Computed values

| formula | symmetry | system | theory | remark | result |
|---|---|---|---|---|---|
| H-covered IrAl(110) surface with Al/Ir termination (atomic H adlayer) | - | periodic surface cell of 1.02 square nanometres | RPBE//rev-vdW-DF2 | not checked against measurements | E_form per adsorbate (mean, 1.0 nm⁻², H2(g) reference) -0.52 eV; E_form per adsorbate (mean, 3.9 nm⁻², H2(g) reference) -0.58 eV; E_form per adsorbate (mean, 5.9 nm⁻², H2(g) reference) -0.55 eV; E_form per adsorbate (mean, 7.8 nm⁻², H2(g) reference) -0.53 eV; E_form per adsorbate (mean, 11.7 nm⁻², H2(g) reference) -0.49 eV; E_form per adsorbate (mean, 13.7 nm⁻², H2(g) reference) -0.47 eV |
| amorphous mixed oxide of indium, gallium and zinc in the atomic proportions 3:1:2 | - | 10 non-hydroxyl O atoms (those within 4 Å of the defect) at interstitial H (charge +1; as a hydroxyl; nearest metals In at 2.6 Å, In at 2.7 Å, In at 2.8 Å, Ga at 2.8 Å and In at 2.9 Å) | r²SCAN | not checked against measurements; a learned potential made the glass; without the cell's charged background, about 0.2 eV higher per unit of positive charge | mean O 1s binding energy shift in the initial-state approximation, relative to the same atoms without the defect 0.08 eV |
| CCNH2 on the (0001) surface of cobalt | - | - | rev-vdW-DF2 | - | adsorbate net charge from Bader charge analysis -0.68 e; ΔΦ_ads at an area of 0.85 nm² per adsorbate -0.92 eV; highest harmonic vibrational frequency of the adsorbate 3575 1/cm |
| Si(110), with one H on each top Si atom | - | etch step (*Si)(*SiH)2SiH + H2O(g) → (*Si)(*SiH)2Si(OH) + H2(g) (H2O replacing H), 1.25 nm² cell | RPBE//r2SCAN+rVV10 | not checked against measurements | adsorption energy E_ads before reaction (negative = exothermic) 0.05 eV; reaction energy from separated reactants to separated products -0.37 eV; energy of the adsorbed products relative to the separated reactants -0.35 eV; desorption energy of the gas-phase product -0.02 eV |
| gas-phase reaction MoOF4 + SiH4 → Mo(O)HF3 + SiH3F | - | - | PBE0-D3(BJ) | not checked against measurements | reaction enthalpy ΔH_r at T = 298 K -1.2 kJ/mol; reaction entropy ΔS_r (298 K, 1 bar) 29 J/(mol K) |
| hexagonal GaN | - | substitutional Mo on the Ga site (MoGa), total spin moment of 0 μB in the +3 charge state and 1 μB in the +2 charge state | r²SCAN | such values missed their lab check | luminescence band width at 0 K for capture of an electron by the defect with charge +3 0.44 eV |
| surface reaction Mo(CH3C(CH2)(CH3)N)(ads) → Mo(ads) + CH3C(CH2)(CH3)N(ads) on Mo5Si3(110) (Si termination) | - | - | harmonic transition-state theory on rev-vdW-DF2 | this method missed its lab check on barriers | 200 °C forward rate constant, log10(k/s⁻¹) 2.1; 300 °C forward rate constant, log10(k/s⁻¹) 3.8; 400 °C forward rate constant, log10(k/s⁻¹) 5.1; log10 of the backward rate constant in site⁻¹ s⁻¹ at 300 °C and unit coverages 8.4 |
| alpha-quartz SiO2 | - | N-Na pair (N_{O}–Na_{i}), in the q = 0 charge state | r²SCAN | such values missed their lab check; the frozen core may make Si's shifts 10 to 20% too large | Si 2p E_B(defective) − E_B(pristine) in the initial-state picture for an atom 2.0 Å from the defect centre -1.03 eV; Si 2p E_B(defective) − E_B(pristine) in the initial-state picture for an atom 2.3 Å from the defect centre -1.17 eV; Si 2p E_B(defective) − E_B(pristine) in the initial-state picture for an atom 3.2 Å from the defect centre 0.07 eV; Si 2p E_B(defective) − E_B(pristine) in the initial-state picture for an atom 3.5 Å from the defect centre 0.35 eV |
| Ta(NH)I2/ε-TaN(10-11) (N-terminated surface) | - | - | RPBE//rev-vdW-DF2 | the same calculation in rev-vdW-DF2 missed its lab check | ΔE_f [Ta(s), HI(g), NH3(g), H2(g) reference] -4.54 eV |
| HfSiO4 | I41/amd | Hf vacancy (VHf), charge +1, spin 1/2, about C1 symmetry, nucleus: Hf with 8 O at 2.05 to 2.38 Å, 2.34 Å from the atom with the most spin | HSE06 | the state is in doubt; the isotropic part lacks core polarization | isotropic hyperfine coupling constant of ¹⁷⁷Hf -12.4 MHz; b(¹⁷⁷Hf) in A∥ = a + 2b -0.57 MHz |
| Sc adatom on L12 Al3Sc(211) (Al/Sc-terminated) | - | unreconstructed surface, lowest-energy termination | PBEsol + transition-state theory with r2SCAN vibrations | the same calculation in r2SCAN missed its lab check on pure metals' adatoms; a lower path may exist | lg D_defect (D in cm²/s, 300 °C, ⊥ [01-1]) -14.7; log10 of the surface-layer thickness–diffusivity product for mass transport (δD, cm^3 s^-1), 100 °C, across [01-1], at exact stoichiometry -48.5; log10 of the surface-layer thickness–diffusivity product for mass transport (δD, cm^3 s^-1), 300 °C, across [01-1], at exact stoichiometry -34.4; log10 of the surface-layer thickness–diffusivity product for mass transport (δD, cm^3 s^-1), 400 °C, across [01-1], at exact stoichiometry -30.6 |
| pristine RuAl (110) facet | - | surface Ru atom (bonded to H, 6 Al and 4 Ru; level with the adsorbate-free surface's top heavy atom; one of 2 alike) beside reacted B2H6 (split into B2H4 (on Ru) and 2 × H (on Ru)), adsorption density 1.00 nm⁻² | r2SCAN+rVV10 | other products may be lower | bond distance R(Ru–H) 1.81 Å; min. Ru-Al bond distance 2.56 Å; largest bonded Ru–Al distance 2.62 Å; shortest Ru–Ru bond length 2.91 Å; Ru-Ru bond length (max) 3.05 Å |